First-principles data

PBEsol gives a neutral Ta vacancy in Ta4CoAl (space group P4/mcc) (24-atom cell, from the pure elements) a formation energy E_f of 3.58 eV.